Calculated properties

1. clean (110) surface of tantalum, surface Ta atom (bonded to 10 Ta, and to 2 C and W of the adsorbate; 0.1 Å above the adsorbate-free surface's top heavy atom) beside reacted W(CO)6 (split into C5O5W (on Ta) and CO (on Ta)), coverage 0.81 per nm²: PBEsol ΔSCF on r²SCAN+rVV10 geometries (remark: its lab check passed, but had no case like this; other products may be lower) Ta 4f7/2 binding energy (referenced to the Fermi level, calibrated to one measured line) 22.25 eV, Ta 4f7/2 CLS relative to the substrate component 0.68 eV
2. clean cubic TaN(100) in a distorted geometry, surface Ta atom (bonded to 5 N, and to Cl of the adsorbate; 0.7 Å below the adsorbate-free surface's top heavy atom; one of 2 alike) beside intact adsorbed TiCl4, coverage 0.65 per nm²: RPBE ΔSCF on r²SCAN+rVV10 geometries (remark: its lab check passed, but had no case like this; the thin slab distorts; the surface is metastable, as it has a lower form; the slab is probably too thin, so it may be 0.4 eV off; its calibration, in a metal, may not carry over) Ta 4f7/2 binding energy (referenced to the Fermi level, calibrated to one measured line) 23.95 eV
3. bare, unpassivated (-111) surface of the monoclinic polymorph of ZrO2, Ta atom (in C12H29N3Ta; bonded to 3 N, and to O of the surface) of reacted Ta(NtBu)(NEt2)3 (split into C12H29N3Ta (on O and Zr) and C4H10N (on Zr)), coverage 0.56 per nm²: PBEsol ΔSCF on r²SCAN+rVV10 geometries (remark: its lab check passed, but had no case like this; its calibration, in a metal, may not carry over; other products may be lower; less sure for a transition metal in a compound) Ta 4f7/2 BE (vs. E_vac of the adsorbate-free surface, one-point calibration to experiment) 29.56 eV